Calculated properties

β-Ta in P42/mnm, dilute Pr solute by DFT (r2SCAN) => ΔH_sol(Pr on Ta site) 2.54 eV, solution energy of Pr on the Ta site at saturation 2.54 eV, relaxation volume of Pr on the Ta site 9.2 Å³